monoclinic CrVO$_4$ [C2/m] / r2SCAN+U / shear modulus G 74 GPa / elastic modulus (E) 193 GPa
trigonal Be$_2$AuAlO$_4$ [P$\bar{3}$m1] / r2SCAN / shear modulus G 107 GPa / elastic modulus (E) 274 GPa
TlPb6BiNiSi6O21 [R32] / r2SCAN / shear modulus G 32 GPa / elastic modulus (E) 79 GPa
hexagonal YIn$_2$Ga$_3$O$_9$ [P6$_3$cm] / r2SCAN / shear modulus G 78 GPa / elastic modulus (E) 205 GPa
tetragonal Cu$_2$MgO$_4$ [I4$_1$/amd], no spin / r2SCAN+U / shear modulus G 28.5 GPa / elastic modulus (E) 76.9 GPa
rhombohedral Tl$_2$Mo$_4$O$_{13}$ [R3] / r2SCAN+U / shear modulus G 24 GPa / elastic modulus (E) 56 GPa
Co3Be17Al4 [P-43m] / r2SCAN / shear modulus G 148 GPa / elastic modulus (E) 332 GPa
orthorhombic KTlSe [Pmn2$_1$] / r2SCAN+rVV10 / shear modulus G 5 GPa / elastic modulus (E) 13 GPa